Within HSE, monoclinic NaNO (space group C2/m, No. 12) is found to have a volume of 11.9 A^3/atom.
Within HSEsol, TlCaI3 (space group R3c) is found to have a volume of 42.2 A^3/atom.
Within r2SCAN+U, triclinic Ag3Mn2O5 (space group P-1, No. 2) is found to have a volume of 11.7 A^3/atom.
Within r2SCAN+rVV10, LuSeBr (space group Pmmn) is found to have an E_f of -2.08 eV/atom.
alpha-SrCN2 was studied in HSE, where its calculated E_g equals 4.90 eV.
Within r²SCAN, tetragonal Li2LuYO4 (space group I-4m2, No. 119) is found to have a net spin moment of 0.00 Bohr magnetons per atom.
Within r²SCAN, Sr2P2PoS5 (space group P-1) is found to have a volume of 26.1 A^3/atom.
orthorhombic Cs2Mn3S4 (space group C222, No. 21) was studied in r²SCAN, where its mass density equals 3.91 g/cc and its atomization energy per atom equals 3.86 eV/atom. Experimentally, Cs2Mn3S4 (orthorhombic, Ibam) has a density of 3.83 g/cm³ (single crystal, pycnometry).